1. Re-for-Ru substitution in amorphous Ru$_{50}$Ti$_{50}$, averaged over sites: RPBE on r2SCAN geometries (remark: the same calculation in r2SCAN missed its lab check; a learned potential made the glass; sites were chosen for an easy hop of the host's atom) activation energy of the vacancy hop relative to Ru's own (barrier difference less binding) 0.07 eV
2. Nb-for-Ru substitution in amorphous Ru$_{50}$Ta$_{50}$, averaged over sites: r²SCAN (remark: this method missed its lab check; a learned potential made the glass; only 1 site gave a value; sites were chosen for an easy hop of the host's atom) activation energy of the vacancy hop relative to Ru's own (barrier difference less binding) -0.52 eV
3. Au-for-Ru substitution in amorphous Ru$_{50}$Zr$_{50}$, averaged over sites: PBEsol on r2SCAN geometries (remark: the same calculation in r2SCAN missed its lab check; a learned potential made the glass; sites were chosen for an easy hop of the host's atom) activation energy of the vacancy hop relative to Ru's own (barrier difference less binding) -0.23 eV